Computed values

formula  system  method  remark  result
hydrolytic cleavage of the tin–oxygen bond of the SnO2 model compound Sn(OH)2F-OSn(OH)3 by H3O⁺ in aqueous acid  hydrolysis reaction, 3 additional explicit waters, etchant concentration 1 mol/L  ωB97M-V/C-PCM//B3LYP-D4  this method missed its lab check; the metal has fewer neighbors than in many solids, so may react far more easily than its film; the metal may hold too few waters; ωB97M-V's barriers on metals are below measured ones; forms with a further bridge, which can be much lower, were left out  Gibbs energy of activation at 25 °C taken as the largest increase from the reactants or any preceding minimum 52.9 kJ mol⁻¹; log10 of the per-bond transition state theory rate in s⁻¹ at 25 °C in 1 M etchant 3.5
reaction in which Br2 in water oxidizes the indium–antimony bond of the InSb model cluster In(OH)2(H2O)-SbH2  3 additional explicit water molecules, 1 M etchant, stepwise oxidation  r²SCAN-D4/SMD//B3LYP-D4  this method missed its lab check; the metal has fewer neighbors than in many solids, so may react far more easily than its film; the metal may hold too few waters; ωB97M-V's barriers on metals are below measured ones  Gibbs energy of activation at 25 °C taken as the largest increase from the reactants or any preceding minimum 30.5 kJ mol⁻¹; log10 of the per-bond transition state theory rate in s⁻¹ at 25 °C in 1 M etchant 7.5
the aqueous cleavage of the Si-O bond of Si(CH=CH2)(CH3)2-OSiH3 (a cluster model of a silylated oxide or low-k film) by HF2⁻  3 further explicit waters, etchant at 1 mol/L, associative path  ωB97M-V/C-PCM//B3LYP-D4  this method missed its lab check  Gibbs energy of activation at 25 °C taken as the largest increase from the reactants or any preceding minimum 83.0 kJ mol⁻¹; log10 of the per-bond transition state theory rate in s⁻¹ at 25 °C in 1 M etchant -1.8
wet-etch step in which aqueous OH⁻ breaks the Si-O bond of the SiO2 cluster model Si(OH)3-OSi(OH)2F  associative alternative to the lowest reaction path identified, at 1 M etchant with 3 more explicit waters  r²SCAN-D4/SMD//B3LYP-D4  this method missed its lab check  Gibbs energy of activation at 25 °C taken as the largest increase from the reactants or any preceding minimum 63.7 kJ mol⁻¹